DFT results

the reaction Ru(PhEt)* → Ru(cyclo[C(CHCH3)CHCHCHCHCH])* + H* on Ru(10-11) (PhEt: ethylbenzene) was studied in harmonic transition-state theory on rev-vdW-DF2 (remark: this method missed its lab check on barriers; an adsorbate's ring lies on the surface, and has nearly left its metal), where its log10 of the reverse rate constant in s⁻¹ at 300 °C, per site at unit coverages equals 0.9. Within harmonic transition-state theory on RPBE//rev-vdW-DF2, the decomposition of adsorbed Ir(cyclo[C(CH2)CHCHCHCH])(1,5-cyclooctadiene) to adsorbed Ir(1,5-cyclooctadiene) and adsorbed cyclo[C(CH2)CHCHCHCH] on the (100) surface of iridium (cod: 1,5-cyclooctadiene) is found to have a log10 of the reverse rate constant in s⁻¹ at 300 °C, per site at unit coverages of -3.2.